Calculated properties

BiGa3 [Pm-3m] by DFT (r2SCAN) -> ħω_p 9.14 eV, root-mean-square Fermi velocity 12.9 ×10⁵ m/s, ρλ 7.98 ×10⁻¹⁶ Ω m²
AgSc3Zr2 [P4/mmm] by DFT (r2SCAN) -> interband imaginary permittivity ε″ at 3 eV 11, interband imaginary permittivity ε″ at 5 eV 4.9
BaMgCdF6 [Imma] by r2SCAN shifted to the HSE06 gap -> direct absorption onset at α = 1 μm⁻¹ 6.89 eV, computed E_onset − Eg 0.24 eV, direct absorption onset at α = 10 μm⁻¹ 7.71 eV, absorption coefficient at 589 nm from direct transitions 0.00 per μm, ideal solar cell efficiency η (thickness L = 0.5 μm, direct absorption) 0.0 %
Au3Pr3Sb4 [I-43d] by r2SCAN+rVV10 -> mean atomic volume 25.6 Å^3/atom
I6KLiTe [P312] by r2SCAN+rVV10 -> electron DOS mass mde 3.4 mₑ, effective conduction band density of states (300 K) 1.6e+20 cm⁻³, energy distance from the lowest conduction band to the next 0.09 eV, mh 5.3 mₑ, hole density-of-states effective mass 12 mₑ, NV (300 K) 1e+21 cm⁻³
Ba2CuF2Te2 [P-4m2] by r2SCAN+rVV10 -> ħω_p 2.12 eV, root-mean-square Fermi velocity 2.84 ×10⁵ m/s, ρλ 32.7 ×10⁻¹⁶ Ω m², lowest plasma frequency ωp 0.44 eV, ħω_p (max) 2.58 eV, ρ0λ along the best axis 22.3 ×10⁻¹⁶ Ω m²
ZnBeSe2 [Pmn21] by r2SCAN shifted to the HSE06 gap -> RI at 589 nm (along a) 2.51, refractive index n along [010] at λ = 589 nm 2.55, refractive index at 589 nm for light polarized along c 2.52
Br8Fe2KLi [P-3] by r2SCAN+U+rVV10 shifted to the HSE06 gap -> real part of the refractive index at 589 nm with the electric field perpendicular to c 2.06, refractive index at 589 nm for light polarized along c 2.05